When NiP2Si in P3m1 is calculated with PBEsol+DMFT, the largest lasting moment of a d shell in the paramagnet is 0.072 μB and the largest instantaneous moment of a d shell is 1.012 μB.
We ran PBEsol+DMFT on the (010) HfMo2N4Ti surface in C2/m (4.3 Å film) and found that its largest lasting moment of a d shell in the paramagnet is 0.261 μB, its largest instantaneous moment of a d shell is 1.759 μB and its mass enhancement of the quasiparticles is 1.260.
We ran PBEsol+DMFT on a neutral Ti-on-Fe antisite in Ti2FeRh2CuAl2 in P-4m2 (32-atom cell) and found that its largest lasting moment of a d shell in the paramagnet is 0.585 μB and its largest instantaneous moment of a d shell is 1.736 μB.
When AsCoV in Pnma is calculated with PBEsol+DMFT, the largest lasting moment of a d shell in the paramagnet is 0.735 μB, the largest instantaneous moment of a d shell is 2.028 μB and the mass enhancement of the quasiparticles is 1.805.
When the Cr_{Ge} defect in CuAl2-type FeGe2 (1 in 16) is calculated with PBEsol+DMFT, the largest lasting moment of a d shell in the paramagnet is 2.884 μB and the largest instantaneous moment of a d shell is 3.296 μB.
When Co2Ge3O8 in C2/m is calculated with PBEsol+DMFT, the largest lasting moment of a d shell in the paramagnet is 2.911 μB and the largest instantaneous moment of a d shell is 2.929 μB.
When CoPbSn in P4/mbm is calculated with PBEsol+DMFT, the largest lasting moment of a d shell in the paramagnet is 0.303 μB, the largest instantaneous moment of a d shell is 1.431 μB and the mass enhancement of the quasiparticles is 1.501.
When the Vac_{Fe}⁰ defect in B2FeNb2 in P4/mbm (30-atom cell) is calculated with PBEsol+DMFT, the largest lasting moment of a d shell in the paramagnet is 1.463 μB and the largest instantaneous moment of a d shell is 2.125 μB.
When the (110) FePdRhZn surface in F-43m (4.2 Å film) is calculated with PBEsol+DMFT, the largest lasting moment of a d shell in the paramagnet is 2.970 μB and the largest instantaneous moment of a d shell is 3.077 μB.
When F3KMn in P21/m is calculated with PBEsol+DMFT (remark: not the ground state), the largest lasting moment of a d shell in the paramagnet is 4.912 μB and the largest instantaneous moment of a d shell is 4.920 μB.
When GeNiSiY6 in P-6 is calculated with PBEsol+DMFT, the largest lasting moment of a d shell in the paramagnet is 0.067 μB, the largest instantaneous moment of a d shell is 1.046 μB and the mass enhancement of the quasiparticles is 1.029.
When the (100) surface of Rh2CoSb in I4/mmm (5.9 Å film) is calculated with PBEsol+DMFT, the largest lasting moment of a d shell in the paramagnet is 1.876 μB and the largest instantaneous moment of a d shell is 1.975 μB.
When the Ru_{Ti} defect in CGaTi2 MAX phase in P63/mmc (1 in 16) is calculated with PBEsol+DMFT, the largest lasting moment of a d shell in the paramagnet is 0.136 μB and the largest instantaneous moment of a d shell is 1.554 μB.
When D022 Al3Nb is calculated with PBEsol+DMFT, the largest lasting moment of a d shell in the paramagnet is 0.088 μB, the largest instantaneous moment of a d shell is 1.700 μB and the mass enhancement of the quasiparticles is 1.084.
When the Rh_{Sn} defect (6-fold site) in Pt2Sn3 in P63/mmc (16.7% Rh) is calculated with PBEsol+DMFT, the largest lasting moment of a d shell in the paramagnet is 0.135 μB and the largest instantaneous moment of a d shell is 1.203 μB.
When CaMoO6Sc2 in R3 is calculated with PBEsol+DMFT, the largest lasting moment of a d shell in the paramagnet is 1.766 μB and the largest instantaneous moment of a d shell is 2.122 μB.
We ran PBEsol+DMFT on the Cr_{In} defect (site 1 of 2) in ε-InSe in P-6m2 (25% Cr) and found that its largest lasting moment of a d shell in the paramagnet is 4.150 μB and its largest instantaneous moment of a d shell is 4.265 μB.
When the Pb_{V} defect (site 2 of 2) in MoS8TiV2 in Pmm2 (1 in 4) is calculated with PBEsol+DMFT, the largest lasting moment of a d shell in the paramagnet is 0.830 μB and the largest instantaneous moment of a d shell is 1.878 μB.
When the In_{Sr} defect in CrO6Sr2Ta in I4/m (1 in 8) is calculated with PBEsol+DMFT (remark: not the ground state), the largest lasting moment of a d shell in the paramagnet is 2.890 μB and the largest instantaneous moment of a d shell is 3.042 μB.
We ran PBEsol+DMFT on the Zn_{Al} defect in Al4GaRhSc in P4/mmm (1 in 16) and found that its largest lasting moment of a d shell in the paramagnet is 0.024 μB and its largest instantaneous moment of a d shell is 1.085 μB.
When the Ir_{Co} defect (8-fold site) in Co4Ga3Ge in P4/mmm (1 in 16) is calculated with PBEsol+DMFT, the largest lasting moment of a d shell in the paramagnet is 0.326 μB and the largest instantaneous moment of a d shell is 1.382 μB.
We ran PBEsol+DMFT on the Vac_{Al}⁰ defect in AlO6RuSr2 in Fm-3m (40-atom cell) (remark: not the ground state) and found that its largest lasting moment of a d shell in the paramagnet is 1.882 μB and its largest instantaneous moment of a d shell is 2.351 μB.
We ran PBEsol+DMFT on the Vac_{As}⁰ defect in As2BaFeMn in I-4m2 (25-atom cell) and found that its largest lasting moment of a d shell in the paramagnet is 3.816 μB and its largest instantaneous moment of a d shell is 3.918 μB.
We ran PBEsol+DMFT on the S_{B} defect in B2FeMn2 in P4/mbm (12.5% S) and found that its largest lasting moment of a d shell in the paramagnet is 1.730 μB and its largest instantaneous moment of a d shell is 2.510 μB.
When the Vac_{Nb}⁰ defect in NbO3Pb in Pm-3m (40-atom cell) is calculated with PBEsol+DMFT, the largest lasting moment of a d shell in the paramagnet is 0.189 μB and the largest instantaneous moment of a d shell is 1.422 μB.
When a neutral S vacancy (next to 3 Cr and 1 Cu) in CuCoCr4S8 in F-43m (28-atom cell) is calculated with PBEsol+DMFT, the largest lasting moment of a d shell in the paramagnet is 3.227 μB and the largest instantaneous moment of a d shell is 3.458 μB.
We ran PBEsol+DMFT on the (100) surface of TaNb2Ge2 in P4/mbm (10.2 Å film) and found that its largest lasting moment of a d shell in the paramagnet is 0.126 μB, its largest instantaneous moment of a d shell is 1.768 μB and its mass enhancement of the quasiparticles is 1.066.
When the (010) LaNiO3 surface in C2/c (10.9 Å film) is calculated with PBEsol+DMFT, the largest lasting moment of a d shell in the paramagnet is 0.737 μB, the largest instantaneous moment of a d shell is 1.356 μB and the mass enhancement of the quasiparticles is 4.009.
We ran PBEsol+DMFT on BaMnO6W in P312 and found that its largest lasting moment of a d shell in the paramagnet is 2.949 μB and its largest instantaneous moment of a d shell is 3.152 μB.
When CuO3Sr2 in Immm is calculated with PBEsol+DMFT, the largest lasting moment of a d shell in the paramagnet is 0.140 μB and the largest instantaneous moment of a d shell is 0.761 μB.
When Cu3LaO4 in Pm-3n is calculated with PBEsol+DMFT, the largest lasting moment of a d shell in the paramagnet is 0.133 μB and the largest instantaneous moment of a d shell is 0.626 μB.
We ran PBEsol+DMFT on the (100) As2HfNi7 surface in I4/mmm (3.7 Å film) and found that its largest lasting moment of a d shell in the paramagnet is 0.099 μB, its largest instantaneous moment of a d shell is 1.020 μB and its mass enhancement of the quasiparticles is 1.371.